{"formula": "cubic diamond (C)", "case": "B_C defect", "xc": "the study of a defect (r²SCAN, against HSE06's band edges)", "impurity formation energy for a Fermi level at the center of the band gap [eV]": -0.51}